Calculated properties

ZnAl2O4 spinel, -1% biaxial strain in the (001) plane / PET-MAD-S 1.6 (machine-learned potential) / strain energy: 1.694 meV/atom / half-trace of the in-plane stress tensor (compression negative): -2.909 GPa
double perovskite LiLa2NbO6, +3% shear strain between [001] and [010] / BEEF-vdW / strain energy: 2.321 meV/atom / shearing stress (τ): 1.863 GPa
rhombohedral BN, +1% uniaxial strain along [11-20] / r2SCAN+rVV10 / strain energy: 2.299 meV/atom / uniaxial stress (+ tensile, − compressive): 8.683 GPa
monoclinic PtSBr2 [P21/m, monoclinic], +2% biaxial strain in the (100) plane, other dimensions held / DFT-LDA / strain energy: 4.824 meV/atom / half-trace of the in-plane stress tensor (compression negative): 1.634 GPa
cubic MnNi7 [Fm-3m, cubic], -0.75% biaxial strain in the (001) plane / MEAM (force field) / strain energy: 0.894 meV/atom / half-trace of the in-plane stress tensor (compression negative): -1.745 GPa
Al2NP [P3m1], -0.8% biaxial strain in the (11-20) plane / r2SCAN meta-GGA / strain energy: 1.620 meV/atom / half-trace of the in-plane stress tensor (compression negative): -2.122 GPa
orthorhombic InAl2NAs2 [Imm2, orthorhombic], -2.25% biaxial strain in the (100) plane / PET-OMat-S (machine-learned potential) / strain energy: 10.97 meV/atom / half-trace of the in-plane stress tensor (compression negative): -3.879 GPa
orthorhombic Ti4ZnCoN2 [Amm2, orthorhombic], +2.4% biaxial strain in the (010) plane, other dimensions held / PET-OMat-S (machine-learned potential) / strain energy: 16.70 meV/atom / half-trace of the in-plane stress tensor (compression negative): 8.688 GPa
HgMoO4 [C2/c], +2.4% biaxial strain in the (100) plane / r2SCAN+SOC / strain energy: 3.947 meV/atom / half-trace of the in-plane stress tensor (compression negative): 1.830 GPa
Cu2InGaTe4 [I-4], +2.25% biaxial strain in the (110) plane, other dimensions held / MACE-MPA-0 (machine-learned potential) / strain energy: 9.740 meV/atom / half-trace of the in-plane stress tensor (compression negative): 2.207 GPa
YCu2Al3 [P6/mmm], +3% shear strain between [0001] and [11-20] / MACE-MPA-0 (machine-learned potential) / strain energy: 3.542 meV/atom / shearing stress (τ): 2.249 GPa
Mg2SiO4 [P-3m1], +2% biaxial strain in the (0001) plane / DFT (PBEsol) / strain energy: 5.713 meV/atom / half-trace of the in-plane stress tensor (compression negative): 4.201 GPa
tetragonal Fr4Na4Te3Se [I4mm, tetragonal], +1% uniaxial strain along [110] / PET-MAD-S 1.6 (machine-learned potential) / strain energy: 0.189 meV/atom / uniaxial stress (+ tensile, − compressive): 0.167 GPa
FrLi3S2 [P-3m1], +2% biaxial strain in the (10-10) plane, other dimensions held / DFT (PBEsol) / strain energy: 1.365 meV/atom / half-trace of the in-plane stress tensor (compression negative): 0.320 GPa
Ga2AlSb3 [I-4m2], +3.6% uniaxial strain along [100] / OFR2 / strain energy: 10.27 meV/atom / uniaxial stress (+ tensile, − compressive): 2.823 GPa
tetragonal Ti5MoCo4 [P4/mmm, tetragonal], +0.75% biaxial strain in the (110) plane / EAM (force field) / strain energy: 1.238 meV/atom / half-trace of the in-plane stress tensor (compression negative): 1.751 GPa
trigonal SrCaNI [P-3m1, trigonal], -1.5% biaxial strain in the (0001) plane, other dimensions held / r2SCAN meta-GGA / strain energy: 4.862 meV/atom / half-trace of the in-plane stress tensor (compression negative): -2.160 GPa
GaAl4N2P3 [I-4m2], +0.8% biaxial strain in the (001) plane / DFT-LDA / strain energy: 0.918 meV/atom / half-trace of the in-plane stress tensor (compression negative): 1.226 GPa
tetragonal Pd2PtSn [P4/mmm, tetragonal], -1.5% biaxial strain in the (001) plane / MACE-MPA-0 (machine-learned potential) / strain energy: 4.823 meV/atom / half-trace of the in-plane stress tensor (compression negative): -3.155 GPa
tetragonal BaAg2Br8 [I422, tetragonal], -1% uniaxial strain along [110] / DFT (PBEsol) / strain energy: 0.230 meV/atom / uniaxial stress (+ tensile, − compressive): -0.244 GPa
monoclinic La2Rh2Ag [P2/m, monoclinic], -2.4% biaxial strain in the (001) plane / PET-MAD-S 1.6 (machine-learned potential) / strain energy: 12.95 meV/atom / half-trace of the in-plane stress tensor (compression negative): -3.885 GPa
monoclinic In4Al3P6Sb [Cm, monoclinic], +1.5% shear strain between [001] and [010] / PET-OMAD-S (machine-learned potential) / strain energy: 0.640 meV/atom / shearing stress (τ): 0.570 GPa
CO2 [C2], -2% biaxial strain in the (001) plane / DFT (PBEsol) / strain energy: 6.754 meV/atom / half-trace of the in-plane stress tensor (compression negative): -5.998 GPa
tetragonal NbGa3 [I4/mmm, tetragonal], +0.8% uniaxial strain along [001] / PET-OMat-S (machine-learned potential) / strain energy: 0.747 meV/atom / uniaxial stress (+ tensile, − compressive): 1.857 GPa
trigonal ordered Mg0.25Hg0.75S [P3m1, trigonal], +6.75% shear strain between [1-100] and [0001] / vdW-DF-cx / strain energy: 3.435 meV/atom / shearing stress (τ): 0.643 GPa
trigonal CdZn3Se3Te [P3m1, trigonal], +0.75% uniaxial strain along [11-20] / WC / strain energy: 0.157 meV/atom / uniaxial stress (+ tensile, − compressive): 0.324 GPa
tetragonal LiIn2SbTe2 [I-4m2, tetragonal], +0.75% biaxial strain in the (110) plane / PBEsol+D3(BJ) / strain energy: 0.278 meV/atom / half-trace of the in-plane stress tensor (compression negative): 0.279 GPa
tetragonal Rh2ZnIn [P4/mmm, tetragonal], -2% biaxial strain in the (110) plane / PET-OMat-S (machine-learned potential) / strain energy: 11.97 meV/atom / half-trace of the in-plane stress tensor (compression negative): -6.575 GPa
MgSc2HfN4 [P2/m], +2% uniaxial strain along [100] / PET-OMAD-S (machine-learned potential) / strain energy: 5.068 meV/atom / uniaxial stress (+ tensile, − compressive): 7.231 GPa
tetragonal Al4C2SSe [I-4, tetragonal], +1.8% shear strain between [100] and [001] / DFT (PBEsol) / strain energy: 1.441 meV/atom / shearing stress (τ): 1.625 GPa
NaH3N3C3O3Cl [R3m], -0.75% biaxial strain in the (0001) plane / r2SCAN meta-GGA / strain energy: 0.306 meV/atom / half-trace of the in-plane stress tensor (compression negative): -0.480 GPa
hcp Mg, -1.2% uniaxial strain along [11-20] / EAM (force field) / strain energy: 0.586 meV/atom / uniaxial stress (+ tensile, − compressive): -0.680 GPa